{"compound": "thallium aluminum hydride TlAlH4", "space_group": "P4/mmm", "method": "SevenNet-l3i5 (machine-learned potential)", "minimum optical phonon frequency ω_min at the Γ point (imaginary modes negative) [1/cm]": 49.87}
{"compound": "Nd2CuO4", "space_group": "I4/mmm", "system": "-0.75% biaxial strain in the (001) plane", "method": "PBEsol", "magnetic moment per atom [μB/atom]": 0.8}
{"compound": "MgNi2In", "space_group": "Fm-3m", "system": "on the lattice of MgAg2In", "method": "PBEsol", "⟨d_NN⟩ [Å]": 2.874, "mean distance between the nickel site and the 8 closest atoms [Å]": 2.874}
{"compound": "KCO2", "space_group": "C2/m", "method": "rev-vdW-DF2", "average electron effective mass [mₑ]": 3.30}
{"compound": "FeB-type titanium monosilicide", "space_group": "Pnma", "system": "uniaxial strain ε = +2% along [001]", "method": "PBE", "density of states within about 0.2 eV of the Fermi energy [states/eV per atom]": 0.331}
{"compound": "TiSi2O6", "space_group": "C2", "system": "uniaxial strain ε = -3.6% along [010]", "method": "PBE", "cell volume per atom [Å3/atom]": 15}
{"compound": "alpha-AlF3", "space_group": "R-3c", "method": "PBEsol", "theoretical band gap [eV]": 7.8, "experiment": "band gap 11.0 eV (approximate value)"}
{"compound": "potassium copper antimonide K5CuSb2", "space_group": "R-3m", "system": "+2.4% (0001) biaxial strain, out-of-plane dimension fixed", "method": "PBEsol", "remark": "without LO-TO splitting", "ω_max(Γ) [1/cm]": 243}
{"compound": "Ag-In compound AgIn", "space_group": "P3m1", "system": "uniaxial strain ε = -0.8% along [0001]", "method": "PBEsol", "remark": "doubtful", "density of states within about 0.2 eV of the Fermi energy [states/eV per atom]": 0.311}
{"compound": "CdPbSSe", "space_group": "P3m1", "method": "r²SCAN", "remark": "without LO-TO splitting", "ω_max(Γ) [1/cm]": 267}
{"compound": "RuPt", "space_group": "P-6m2", "system": "+3% biaxial strain in the (11-20) plane, other dimensions held", "method": "WC", "theoretical band gap [eV]": 0.0}
{"compound": "tungsten molybdenum selenide WMoSe4", "space_group": "Pmma", "method": "GFN1-xTB (tight binding)", "cell volume per atom [Å3/atom]": 19}